Relaxed structures from a DFT study of Cd on Ga's site next to interstitial H in GaP (F-43m)

They can include metastable forms and reference structures, such as a clean host or a free molecule. Learned potentials proposed many of the starting structures, and made any amorphous part.

A periodic cell (CdGa127HP128), relaxed in HSE06:
257
Lattice="-10.93 10.93 10.93 10.93 -10.93 10.93 10.93 10.93 -10.93" pbc="T T T"
Ga 10.898 8.118 -8.118
P 6.831 6.833 -6.833
P 12.307 6.788 -6.788
P 9.557 9.569 -6.827
P 6.802 12.3 -6.802
Ga 5.466 5.467 -5.467
Ga 8.193 8.197 -5.461
Ga 10.926 5.437 -5.437
Ga 5.446 10.932 -5.448
P 6.835 4.102 -4.102
P 12.298 4.083 -4.083
P 4.103 6.839 -4.103
P 9.563 6.83 -4.097
P 6.829 9.567 -4.097
P 4.086 12.297 -4.087
Ga 5.468 2.737 -2.737
Ga 10.928 2.723 -2.723
Ga 16.397 2.729 -2.729
Ga 2.739 5.474 -2.737
Ga 8.198 5.466 -2.731
Ga 13.661 5.461 -2.727
Ga 5.467 8.201 -2.732
Ga 10.929 8.196 -2.731
Ga 2.725 10.929 -2.726
Ga 8.197 10.93 -2.734
Ga 5.464 13.661 -2.732
P 1.493 1.488 -1.488
P 6.83 1.367 -1.367
P 12.298 1.363 -1.363
P 17.767 1.366 -1.366
P 4.128 4.128 -1.37
P 9.563 4.098 -1.365
P 15.028 4.099 -1.365
P 1.366 6.831 -1.368
P 6.842 6.844 -1.367
P 12.295 6.832 -1.366
P 4.097 9.564 -1.366
P 9.566 9.567 -1.367
P 1.363 12.297 -1.364
P 6.832 12.295 -1.367
P 4.099 15.027 -1.366
Ga 5.469 -0.001 0.001
Ga 10.93 0.001 -0.001
Ga 16.394 0.004 -0.004
Ga 8.196 2.732 0
Ga 13.663 2.733 0.001
Ga 2.757 2.773 -0.009
Ga 5.481 5.483 -0.002
Ga 10.929 5.465 0.001
Ga 2.731 8.196 -0.001
Ga 8.204 8.204 0.001
Ga -0.001 10.93 -0.001
Ga 5.465 10.929 -0.001
Ga 2.734 13.661 -0.001
Ga 0.001 16.391 0.001
H 0.788 -0.786 0.786
P 6.834 -1.367 1.367
P 12.298 -1.361 1.361
P 17.755 -1.366 1.366
P 4.102 1.373 1.361
P 9.562 1.364 1.363
P 15.029 1.368 1.367
P 1.365 4.105 1.366
P 6.832 4.101 1.363
P 12.295 4.098 1.365
P -1.368 6.831 1.367
P 4.099 6.832 1.364
P 9.564 6.832 1.366
P 1.361 9.562 1.361
P 6.831 9.565 1.366
P -1.364 12.297 1.363
P 4.098 12.296 1.365
P 1.367 15.026 1.367
P -1.489 1.488 1.493
P 1.595 -1.595 1.595
Ga 5.483 -2.738 2.738
Ga 10.93 -2.723 2.723
Ga 16.392 -2.731 2.731
Ga 8.199 0.001 2.734
Ga 13.663 0.001 2.732
Ga 5.469 2.737 2.733
Ga 10.93 2.726 2.726
Ga 16.385 2.737 2.74
Ga -2.737 5.474 2.74
Ga 2.731 5.468 2.731
Ga 8.198 5.463 2.729
Ga 13.658 5.468 2.732
Ga -0.002 8.196 2.732
Ga 5.462 8.198 2.729
Ga 10.928 8.198 2.734
Ga -2.726 10.929 2.726
Ga 2.722 10.93 2.723
Ga 8.197 10.929 2.733
Ga -0.001 13.661 2.734
Ga 5.469 13.657 2.732
Ga 2.738 16.377 2.738
Ga 2.812 0.032 2.812
Ga 19.087 0.009 2.758
Ga -0.009 2.773 2.758
P 6.84 -4.105 4.105
P 12.298 -4.082 4.082
P 4.142 -1.377 4.142
P 9.564 -1.365 4.098
P 15.027 -1.364 4.099
P 1.361 1.373 4.102
P 6.833 1.366 4.1
P 12.296 1.366 4.098
P -1.37 4.128 4.128
P 4.096 4.098 4.097
P 9.562 4.087 4.086
P 15.021 4.103 4.104
P -4.103 6.839 4.104
P 1.364 6.832 4.099
P 6.827 6.826 4.091
P 12.294 6.831 4.098
P -1.366 9.564 4.098
P 4.082 9.562 4.082
P 9.562 9.563 4.099
P -4.088 12.297 4.086
P 1.365 12.296 4.098
P 6.831 12.295 4.098
P -1.367 15.027 4.1
P 4.105 15.02 4.105
Ga 10.929 -5.438 5.438
Ga 10.927 5.448 5.447
Ga -5.449 10.932 5.447
Ga 5.438 10.931 5.438
Ga 5.469 -5.469 5.469
Ga 2.738 -2.738 5.483
Ga 8.202 -2.732 5.469
Ga 13.662 -2.728 5.462
Ga 0.001 -0.001 5.469
Ga 5.492 0.004 5.493
Ga 10.93 0.001 5.465
Ga -2.737 2.737 5.469
Ga 2.733 2.736 5.469
Ga 8.199 2.732 5.464
Ga 13.659 2.732 5.467
Ga -5.467 5.467 5.466
Ga -0.003 5.483 5.482
Ga 5.463 5.464 5.463
Ga -2.732 8.201 5.467
Ga 2.728 8.198 5.462
Ga 8.193 8.19 5.456
Ga -0.001 10.929 5.465
Ga -2.732 13.661 5.464
Ga 2.731 13.657 5.469
P 6.834 -6.834 6.834
P 12.308 -6.785 6.785
P 4.105 -4.105 6.84
P 9.565 -4.098 6.831
P 1.367 -1.367 6.834
P 6.847 -1.368 6.847
P 12.295 -1.366 6.832
P -1.368 1.367 6.83
P 4.099 1.366 6.833
P 9.565 1.367 6.832
P -4.102 4.102 6.836
P 1.363 4.101 6.833
P 6.828 4.094 6.828
P 12.293 4.097 6.829
P -6.834 6.833 6.832
P -1.368 6.844 6.843
P 4.091 6.826 6.827
P 9.56 6.802 6.802
P -4.098 9.567 6.829
P 1.365 9.565 6.832
P 6.784 9.552 6.785
P -6.802 12.3 6.802
P -1.367 12.295 6.832
P 4.098 12.295 6.831
Ga 10.961 -8.144 8.144
Ga 8.143 10.899 8.144
Ga 8.2 -5.468 8.201
Ga 5.469 -2.732 8.203
Ga 10.931 -2.733 8.197
Ga 2.734 0.001 8.199
Ga 8.207 0.002 8.207
Ga -0.001 2.732 8.196
Ga 5.464 2.732 8.199
Ga 10.929 2.734 8.198
Ga -2.731 5.466 8.198
Ga 2.729 5.463 8.198
Ga 8.193 5.461 8.193
Ga 13.663 5.461 8.194
Ga -5.461 8.197 8.194
Ga 0.001 8.204 8.204
Ga 5.456 8.19 8.193
Ga 10.921 8.172 8.157
Ga -2.734 10.93 8.198
Ga 2.733 10.929 8.197
P 9.441 9.437 9.442
P 9.563 -6.837 9.564
P 6.831 -4.098 9.565
P 4.098 -1.365 9.564
P 9.567 -1.368 9.567
P 1.363 1.364 9.563
P 6.832 1.367 9.565
P -1.365 4.098 9.563
P 4.086 4.087 9.563
P 9.562 4.1 9.563
P -4.097 6.83 9.564
P 1.366 6.832 9.564
P 6.802 6.802 9.56
P 12.291 6.828 9.557
P -6.828 9.569 9.557
P -1.368 9.567 9.566
P 4.099 9.563 9.562
Cd 10.554 -10.554 10.554
Ga 10.926 -5.465 10.926
Ga 5.438 -5.438 10.929
Ga 2.722 -2.723 10.93
Ga 8.197 -2.733 10.931
Ga -0.001 0.001 10.93
Ga 5.465 0.001 10.931
Ga -2.723 2.723 10.928
Ga 2.725 2.726 10.931
Ga 8.197 2.734 10.93
Ga -5.437 5.437 10.926
Ga 5.446 5.448 10.928
Ga 0 5.465 10.929
Ga -8.118 8.118 10.899
Ga -2.731 8.196 10.929
Ga 2.733 8.198 10.929
Ga 8.157 8.172 10.921
Ga 8.143 -8.144 10.961
P 6.784 -6.785 12.308
P 4.082 -4.082 12.298
P 1.361 -1.361 12.298
P 6.831 -1.366 12.295
P -1.363 1.363 12.298
P 4.097 1.366 12.296
P -4.083 4.083 12.298
P 1.365 4.098 12.296
P 6.829 4.097 12.293
P -6.788 6.788 12.307
P -1.366 6.832 12.295
P 4.097 6.831 12.294
P 9.557 6.828 12.291
Ga 5.462 -2.728 13.662
Ga 2.731 0.001 13.664
Ga 0.001 2.733 13.663
Ga 5.467 2.732 13.659
Ga -2.727 5.461 13.662
Ga 2.732 5.468 13.658
Ga 8.193 5.461 13.663
P 4.099 -1.364 15.028
P 1.366 1.368 15.029
P -1.365 4.099 15.028
P 4.103 4.103 15.021
Ga 2.731 -2.731 16.392
Ga -0.004 0.004 16.395
Ga -2.73 2.729 16.398
Ga 2.739 2.737 16.386
P 1.365 -1.366 17.756
P -1.366 1.366 17.767
Ga 2.757 0.009 19.087

A periodic cell (CdGa127HP128, charge -2), relaxed in HSE06:
257
Lattice="-10.93 10.93 10.93 10.93 -10.93 10.93 10.93 10.93 -10.93" pbc="T T T"
Ga 8.197 10.927 -8.195
P 12.296 6.832 -6.831
P 9.561 9.546 -6.844
Ga 8.184 8.197 -5.462
P 9.526 12.258 -4.204
P 12.293 4.101 -4.097
P 9.56 6.805 -4.129
P 6.811 9.558 -4.106
Ga 10.926 2.737 -2.73
Ga 16.392 2.734 -2.731
Ga 8.192 5.467 -2.738
Ga 13.657 5.474 -2.725
Ga 5.463 8.191 -2.744
Ga 10.902 8.182 -2.75
Ga 2.74 10.928 -2.732
Ga 8.217 10.943 -2.739
Ga 5.467 13.658 -2.728
Ga 2.736 16.393 -2.727
P 6.833 1.368 -1.367
P 12.291 1.368 -1.366
P 17.763 1.366 -1.368
P 4.087 4.087 -1.367
P 9.562 4.104 -1.365
P 15.03 4.099 -1.366
P 1.366 6.83 -1.366
P 6.802 6.804 -1.369
P 12.297 6.839 -1.366
P 9.498 9.479 -1.44
P 4.1 9.558 -1.367
P 1.371 12.29 -1.36
P 6.82 12.302 -1.372
P 4.1 15.033 -1.364
Ga 0.001 -0.001 0.002
Ga 5.466 0.003 0
Ga 10.931 -0.002 0
Ga 2.725 2.728 0.002
Ga 8.196 2.739 0.001
Ga 13.658 2.736 -0.003
Ga 0.002 5.463 0.002
Ga 5.45 5.452 -0.002
Ga 10.93 5.479 0
Ga 2.737 8.196 0
Ga 8.186 8.184 -0.034
Ga 0.003 10.926 0.004
Ga 5.472 10.937 -0.007
Ga 2.741 13.661 0.002
P 1.365 -1.364 1.37
P 6.83 -1.364 1.367
P -1.362 1.362 1.369
P 4.101 1.368 1.365
P 9.568 1.37 1.362
P 15.022 1.365 1.358
P 1.367 4.099 1.369
P 6.827 4.099 1.37
P 12.297 4.103 1.366
P -1.364 6.834 1.363
P 4.099 6.831 1.368
P 9.563 6.839 1.367
P 1.368 9.561 1.369
P 6.842 9.57 1.359
P 4.1 12.296 1.371
P 1.368 15.028 1.365
P 6.812 15.036 1.371
P 12.391 9.459 1.47
Ga 5.46 -2.729 2.736
Ga 10.926 -2.727 2.741
Ga 2.734 0.009 2.737
Ga 8.203 0.003 2.726
Ga 13.657 -0.002 2.726
Ga 0.002 2.731 2.742
Ga 5.458 2.74 2.74
Ga 10.931 2.737 2.731
Ga 16.39 2.725 2.726
Ga -2.72 5.463 2.736
Ga 2.736 5.469 2.741
Ga 8.203 5.473 2.727
Ga 13.669 5.462 2.739
Ga 0.006 8.192 2.738
Ga 5.477 8.209 2.72
Ga -2.733 10.928 2.731
Ga 2.737 10.93 2.733
Ga 8.186 10.964 2.746
Ga 0.001 13.656 2.725
Ga 5.463 13.674 2.739
Ga 2.73 16.399 2.735
Ga -0.004 19.119 2.727
Ga 10.957 8.171 2.758
P 6.828 -4.093 4.103
P 12.296 -4.099 4.098
P 4.099 -1.364 4.099
P 9.563 -1.359 4.105
P 15.02 -1.368 4.089
P 1.382 1.376 4.098
P 6.844 1.37 4.086
P 12.295 1.367 4.096
P 17.745 1.362 4.085
P -1.354 4.114 4.098
P 4.089 4.095 4.107
P 9.565 4.1 4.099
P 15.034 4.093 4.102
P -4.09 6.827 4.102
P 1.361 6.826 4.104
P 6.831 6.834 4.096
P 12.3 6.797 4.133
P -1.364 9.566 4.095
P 4.1 9.562 4.099
P 9.563 9.563 4.09
P -4.093 12.294 4.103
P 1.366 12.295 4.099
P 6.802 12.298 4.125
P -1.367 15.017 4.086
P 4.09 15.032 4.106
Ga 0.009 -0.009 5.433
Ga 5.477 0.01 5.449
Ga -2.736 2.737 5.431
Ga -0.005 16.382 5.449
Ga 5.459 -5.459 5.469
Ga 10.925 -5.45 5.477
Ga 2.722 -2.72 5.474
Ga 8.194 -2.728 5.469
Ga 13.66 -2.736 5.46
Ga 10.93 0.004 5.469
Ga 16.391 -0.015 5.46
Ga 8.197 2.737 5.463
Ga 13.666 2.727 5.466
Ga 2.687 2.78 5.515
Ga 0.054 5.421 5.508
Ga 10.935 5.444 5.485
Ga -5.455 5.457 5.472
Ga 5.458 5.47 5.46
Ga -2.72 8.194 5.466
Ga 2.736 8.189 5.461
Ga 8.203 8.203 5.456
Ga -5.445 10.924 5.483
Ga 0.003 10.928 5.466
Ga 5.45 10.932 5.478
Ga -2.731 13.66 5.464
Ga 2.727 13.665 5.471
P 6.828 -6.827 6.835
P 4.096 -4.094 6.834
P 9.563 -4.086 6.843
P 15.02 -4.107 6.827
P 1.363 -1.36 6.835
P 6.829 -1.364 6.831
P 12.298 -1.365 6.832
P 4.125 1.377 6.791
P 9.562 1.368 6.834
P 15.03 1.363 6.827
P -4.09 4.097 6.833
P 6.832 4.103 6.827
P 12.3 4.083 6.846
P -6.826 6.828 6.837
P -1.354 6.832 6.816
P 4.089 6.822 6.834
P 9.565 6.83 6.83
P -4.084 9.56 6.844
P 1.367 9.56 6.83
P 6.828 9.56 6.831
P -6.83 12.295 6.83
P -1.364 12.296 6.833
P 4.087 12.297 6.842
P 9.562 12.295 6.826
P -4.102 15.024 6.827
P 1.267 4.009 6.921
Ga 2.687 5.414 8.149
Ga 8.199 -5.465 8.2
Ga 13.657 -5.471 8.195
Ga 5.465 -2.732 8.206
Ga 10.931 -2.725 8.204
Ga 2.775 0.02 8.17
Ga 8.192 0.002 8.199
Ga 5.457 2.737 8.193
Ga 10.932 2.722 8.207
Ga -2.735 5.499 8.193
Ga 8.198 5.466 8.193
Ga -5.47 8.204 8.204
Ga 0.002 8.187 8.198
Ga 5.458 8.19 8.19
Ga 10.931 8.198 8.192
Ga -2.724 10.928 8.205
Ga 2.725 10.928 8.201
Ga 8.196 10.929 8.191
Ga -5.468 13.66 8.196
Ga -0.32 2.402 8.528
P 1.532 1.401 9.529
H -1.35 1.457 9.473
P 9.566 -6.833 9.564
P 6.837 -4.104 9.566
P 4.102 -1.377 9.564
P 9.562 -1.362 9.566
P 6.827 1.367 9.563
P 4.126 4.139 9.553
P 9.562 4.096 9.562
P -1.404 4.204 9.602
P -4.115 6.844 9.568
P 1.383 6.832 9.554
P 6.844 6.844 9.56
P 12.295 6.833 9.563
P -6.838 9.572 9.564
P -1.362 9.561 9.568
P 4.101 9.565 9.561
P 9.568 9.568 9.56
Ga 8.206 -8.206 10.932
Ga 5.485 -5.483 10.936
Ga 8.197 -2.731 10.932
Cd 0.029 -0.02 10.949
Ga 5.454 -0.001 10.93
Ga -2.712 2.738 10.917
Ga 8.192 2.731 10.927
Ga 2.775 2.759 10.91
Ga -5.469 5.47 10.944
Ga 0.009 5.497 10.939
Ga 5.478 5.48 10.919
Ga 10.93 5.461 10.925
Ga -8.203 8.204 10.932
Ga -2.733 8.195 10.933
Ga 2.735 8.193 10.921
Ga 8.203 8.204 10.926
Ga 5.466 10.929 10.926
Ga 2.754 -2.752 10.958
P 6.846 -6.844 12.3
P 4.13 -4.129 12.3
P 6.83 -1.367 12.297
P 4.102 1.366 12.307
P 9.562 1.363 12.291
P 1.363 4.095 12.289
P 6.829 4.098 12.294
P -6.84 6.841 12.297
P -1.369 6.844 12.314
P 4.099 6.83 12.293
P 9.563 6.825 12.288
P 1.365 9.56 12.293
P 6.831 9.563 12.294
P -1.432 1.44 12.381
Ga 5.47 -2.74 13.669
Ga 2.754 -0.028 13.682
Ga -0.027 2.749 13.677
Ga 5.465 2.723 13.662
Ga -2.745 5.461 13.662
Ga 2.723 5.456 13.65
Ga 8.194 5.46 13.657
Ga 5.46 8.194 13.659
P 1.368 1.366 15.02
P 4.096 4.096 15.024
P 6.828 6.827 15.022
P 4.13 -1.37 15.059
P -1.369 4.128 15.055
Ga 2.739 -2.739 16.397
Ga 0 0 16.38
Ga -2.738 2.737 16.392
Ga 2.727 2.725 16.386
Ga 5.459 5.461 16.389
P 1.367 -1.366 17.757
P 1.363 4.096 17.759
Ga 2.728 0.002 19.123
Ga -0.004 2.73 19.122
P 1.361 1.365 20.492

A periodic cell (CdGa127HP128), relaxed in DD-r2SCAN (10.7% exact exchange):
257
Lattice="-10.888 10.888 10.888 10.888 -10.888 10.888 10.888 10.888 -10.888" pbc="T T T"
Ga 10.856 8.089 -8.088
P 6.805 6.807 -6.806
P 12.259 6.763 -6.763
P 9.52 9.532 -6.801
P 6.775 12.253 -6.775
Ga 5.445 5.446 -5.445
Ga 10.884 5.417 -5.416
Ga 8.162 8.165 -5.44
Ga 5.425 10.89 -5.426
P 6.809 4.086 -4.086
P 12.25 4.067 -4.067
P 4.087 6.813 -4.087
P 9.527 6.804 -4.081
P 6.803 9.53 -4.081
P 4.07 12.25 -4.071
Ga 5.448 2.726 -2.726
Ga 10.886 2.713 -2.712
Ga 16.335 2.718 -2.718
Ga 8.167 5.445 -2.72
Ga 13.609 5.44 -2.716
Ga 2.729 5.453 -2.726
Ga 5.446 8.169 -2.721
Ga 10.887 8.164 -2.72
Ga 2.715 10.887 -2.715
Ga 8.166 10.888 -2.723
Ga 5.443 13.608 -2.721
P 1.49 1.482 -1.482
P 6.804 1.362 -1.362
P 12.251 1.357 -1.357
P 17.699 1.36 -1.36
P 4.113 4.113 -1.364
P 9.526 4.082 -1.359
P 14.97 4.083 -1.359
P 1.361 6.804 -1.362
P 6.816 6.817 -1.362
P 12.248 6.805 -1.36
P 4.082 9.527 -1.36
P 9.529 9.53 -1.362
P 1.357 12.25 -1.358
P 6.805 12.248 -1.361
P 4.084 14.969 -1.361
Ga 5.448 -0.001 0.001
Ga 10.888 0 0
Ga 16.332 0.003 -0.003
Ga 8.165 2.721 0
Ga 13.61 2.722 0.002
Ga 2.748 2.763 -0.008
Ga 10.887 5.444 0.001
Ga 5.461 5.463 -0.002
Ga 2.721 8.165 -0.001
Ga 8.172 8.173 0.001
Ga -0.001 10.887 0
Ga 5.444 10.887 0
Ga 2.723 13.608 0
Ga 0.001 16.328 0.001
H 0.777 -0.778 0.778
P 6.807 -1.362 1.362
P 12.251 -1.356 1.357
P 17.687 -1.361 1.361
P 4.086 1.367 1.357
P 9.525 1.358 1.358
P 14.971 1.362 1.362
P 1.36 4.088 1.361
P 6.806 4.085 1.359
P 12.248 4.082 1.36
P -1.363 6.804 1.362
P 4.083 6.806 1.359
P 9.527 6.806 1.361
P 1.356 9.525 1.357
P 6.805 9.528 1.361
P -1.359 12.25 1.358
P 4.082 12.248 1.36
P 1.361 14.968 1.362
P -1.483 1.482 1.491
P 1.584 -1.584 1.585
Ga 5.461 -2.728 2.728
Ga 10.888 -2.712 2.713
Ga 16.329 -2.721 2.721
Ga 8.167 0.001 2.724
Ga 13.611 0.001 2.722
Ga 19.013 0.008 2.749
Ga 5.448 2.726 2.723
Ga 10.889 2.715 2.715
Ga 16.323 2.726 2.73
Ga -0.009 2.763 2.749
Ga 2.72 5.447 2.721
Ga 8.166 5.442 2.719
Ga 13.606 5.446 2.722
Ga -2.727 5.453 2.73
Ga -0.002 8.165 2.722
Ga 5.441 8.166 2.719
Ga 10.886 8.167 2.724
Ga -2.716 10.887 2.715
Ga 2.712 10.888 2.713
Ga 8.165 10.887 2.723
Ga -0.001 13.608 2.724
Ga 5.447 13.605 2.722
Ga 2.727 16.314 2.728
Ga 2.799 0.031 2.8
P 6.813 -4.089 4.089
P 12.251 -4.067 4.067
P 4.125 -1.371 4.125
P 9.527 -1.36 4.083
P 14.969 -1.359 4.084
P 1.356 1.368 4.087
P 6.807 1.361 4.084
P 12.249 1.36 4.082
P -1.365 4.113 4.113
P 4.081 4.082 4.082
P 9.526 4.071 4.071
P 14.963 4.087 4.088
P -4.088 6.813 4.088
P 1.359 6.806 4.084
P 6.8 6.8 4.076
P 12.247 6.804 4.082
P -1.361 9.527 4.082
P 4.066 9.525 4.067
P 9.525 9.526 4.084
P -4.072 12.25 4.071
P 1.36 12.248 4.083
P 6.805 12.248 4.083
P -1.361 14.969 4.084
P 4.089 14.962 4.089
Ga 5.448 -5.449 5.449
Ga 10.887 -5.418 5.418
Ga 8.171 -2.722 5.448
Ga 13.609 -2.718 5.442
Ga 0.001 -0.001 5.449
Ga 10.888 0 5.445
Ga -2.727 2.726 5.448
Ga 2.722 2.726 5.448
Ga 8.167 2.721 5.443
Ga 13.606 2.721 5.446
Ga -5.446 5.446 5.446
Ga 5.442 5.442 5.443
Ga 10.885 5.427 5.426
Ga -2.722 8.169 5.446
Ga 2.718 8.166 5.442
Ga 8.161 8.159 5.435
Ga -5.427 10.89 5.426
Ga -0.001 10.887 5.445
Ga 5.417 10.888 5.418
Ga -2.721 13.608 5.443
Ga 2.721 13.605 5.448
Ga 2.727 -2.728 5.462
Ga 5.471 0.003 5.472
Ga -0.003 5.463 5.462
P 6.808 -6.808 6.809
P 12.261 -6.759 6.76
P 4.089 -4.089 6.814
P 9.528 -4.083 6.806
P 1.361 -1.362 6.808
P 6.82 -1.363 6.821
P 12.248 -1.361 6.806
P -1.362 1.362 6.804
P 4.084 1.361 6.807
P 9.528 1.361 6.806
P -4.086 4.086 6.81
P 1.358 4.085 6.807
P 6.802 4.078 6.802
P 12.246 4.081 6.804
P -6.807 6.807 6.806
P -1.362 6.817 6.817
P 4.075 6.8 6.801
P 9.523 6.775 6.776
P -4.082 9.53 6.804
P 1.36 9.528 6.806
P 6.759 9.515 6.759
P -1.362 12.248 6.806
P 4.082 12.248 6.806
P -6.775 12.253 6.776
Ga 10.919 -8.114 8.114
Ga 10.879 8.139 8.126
Ga 8.113 10.856 8.114
Ga 8.169 -5.447 8.17
Ga 5.447 -2.722 8.172
Ga 10.889 -2.723 8.166
Ga 2.723 0.001 8.168
Ga 8.175 0.001 8.176
Ga -0.001 2.722 8.166
Ga 5.443 2.721 8.168
Ga 10.887 2.723 8.167
Ga -2.721 5.445 8.167
Ga 2.718 5.442 8.167
Ga 8.161 5.44 8.162
Ga 13.61 5.44 8.163
Ga -5.44 8.165 8.163
Ga 0.001 8.173 8.173
Ga 5.435 8.159 8.162
Ga -2.723 10.888 8.167
Ga 2.722 10.887 8.166
P 9.405 9.398 9.406
P 9.527 -6.812 9.528
P 6.805 -4.083 9.529
P 4.082 -1.36 9.528
P 9.53 -1.363 9.531
P 1.357 1.358 9.526
P 6.806 1.361 9.529
P -1.36 4.082 9.527
P 4.07 4.071 9.526
P 9.526 4.084 9.526
P -4.081 6.804 9.527
P 1.361 6.806 9.528
P 6.775 6.775 9.524
P 12.244 6.801 9.521
P -6.802 9.532 9.521
P -1.363 9.53 9.53
P 4.083 9.526 9.526
Cd 10.514 -10.514 10.514
Ga 8.113 -8.114 10.92
Ga 5.417 -5.418 10.888
Ga 10.884 -5.444 10.885
Ga 2.712 -2.712 10.888
Ga 8.165 -2.723 10.89
Ga -0.001 0 10.889
Ga 5.444 0.001 10.889
Ga -2.713 2.713 10.887
Ga 2.715 2.715 10.889
Ga 8.166 2.723 10.888
Ga -5.417 5.417 10.885
Ga 0 5.444 10.888
Ga 5.425 5.427 10.886
Ga -8.089 8.089 10.857
Ga 8.125 8.139 10.88
Ga -2.721 8.164 10.888
Ga 2.723 8.167 10.887
P 6.805 -1.361 12.248
P 4.082 1.36 12.249
P 1.36 4.082 12.249
P 6.803 4.081 12.247
P -1.361 6.805 12.248
P 4.081 6.804 12.247
P 9.52 6.801 12.244
P 6.759 -6.759 12.261
P 4.066 -4.067 12.251
P 1.356 -1.356 12.251
P -1.358 1.357 12.252
P -4.068 4.068 12.251
P -6.763 6.763 12.26
Ga 5.441 -2.718 13.61
Ga 2.721 0.001 13.612
Ga 0.001 2.722 13.611
Ga 5.446 2.721 13.607
Ga -2.717 5.44 13.61
Ga 2.721 5.446 13.607
Ga 8.162 5.44 13.611
P 4.083 -1.359 14.97
P 1.361 1.362 14.972
P -1.36 4.083 14.971
P 4.087 4.087 14.964
Ga 2.72 -2.721 16.33
Ga -0.004 0.003 16.333
Ga -2.719 2.718 16.336
Ga 2.729 2.726 16.323
P 1.36 -1.361 17.688
P -1.361 1.36 17.7
Ga 2.748 0.008 19.014
